Calculated properties

amorphous Si3N4 with 4.3 NH2 and 4.3 NH per nm², carrying the product of Ru(chd)(CO)3 → Ru(chd)(CO)2* + CO, H2 adsorbed, supercell area 1.16 nm², p_gas = 10 Pa | transition-state theory on HSE06-D3(BJ)//r2SCAN+rVV10 (remark: not checked against measurements; one patch of a glass that a learned potential made; the slab has a lower form) | log10 of the equilibrium fractional coverage by the intact molecule at 250 °C, ignoring reactions -7.0
amorphous Al2O3 with 7.2 OH per nm², MoCl5 adsorbed on a full inhibitor layer of butyl(dimethylamino)dimethylsilane (bound by SiMe2(nBu)(NMe2) + H* → SiC6H15* + C2H7N; 2.7 per nm²), less one molecule per cell,, 1.11 nm² cell, gas at 10 Pa | transition-state theory on HSE06-D3(BJ)//r2SCAN+rVV10 (remark: not checked against measurements; one patch of a glass that a learned potential made; the reference layer relaxed to a lower form; the slab has a lower form; with estimated vibrations) | log10 of the equilibrium fractional coverage by the intact molecule at 400 °C, ignoring reactions -4.6
clean W(110), trichloro(cyclopentadienyl)hafnium adsorbed on a full inhibitor layer of acetic acid (bound by AcOH → C2H3O2* + ½ H2; 7.4 per nm²), supercell area 1.48 nm², p_gas = 10 Pa | transition-state theory on r2SCAN+rVV10 (remark: not checked against measurements; with estimated vibrations) | log10 of the equilibrium fractional coverage by the intact molecule at 250 °C, ignoring reactions -9.1
noncrystalline SiO2 with a surface Si-CH3 concentration of 4.1 per nm², MoOCl4 adsorbed, supercell area 1.45 nm², p_gas = 10 Pa | transition-state theory on optB88-vdW//r2SCAN+rVV10 (remark: not checked against measurements; one patch of a glass that a learned potential made; the slab may have a lower form) | log10 of the equilibrium fractional coverage by the intact molecule at 250 °C, ignoring reactions -5.8
clean Ru(0001), RuO4 adsorbed on a full inhibitor layer of (dimethylamino)trimethylsilane (bound by SiMe3(NMe2) → SiC5H14N* + ½ H2; 1.9 per nm²), less one molecule per cell,, supercell area 1.57 nm², p_gas = 10 Pa | transition-state theory on rev-vdW-DF2//r2SCAN+rVV10 (remark: not checked against measurements; with estimated vibrations) | log10 of the equilibrium fractional coverage by the intact molecule at 250 °C, ignoring reactions 0.0
amorphous HfO2 with 6.7 OH per nm², tricarbonyl(trimethylenemethane)ruthenium adsorbed on a full inhibitor layer of 3-hexyne (bound by hexyne + H* → C6H11*; 2.5 per nm²), less one molecule per cell,, 1.19 nm² cell, gas at 10 Pa | transition-state theory on HSE06-D3(BJ)//r2SCAN+rVV10 (remark: not checked against measurements; one patch of a glass that a learned potential made; with estimated vibrations) | log10 of the equilibrium fractional coverage by the intact molecule at 250 °C, ignoring reactions -5.8
clean TiN(100), tricarbonyl(2,3-dimethylbutadiene)ruthenium adsorbed on a full inhibitor layer of 3-hexyne (bound by hexyne → C6H9* + ½ H2; 2.8 per nm²), less one molecule per cell,, supercell area 1.78 nm², p_gas = 10 Pa | transition-state theory on r2SCAN+rVV10 (remark: not checked against measurements; its electronic state is in doubt; the adsorbed precursor has a lower state, perhaps behind a barrier; with estimated vibrations) | log10 of the equilibrium fractional coverage by the intact molecule at 250 °C, ignoring reactions -7.1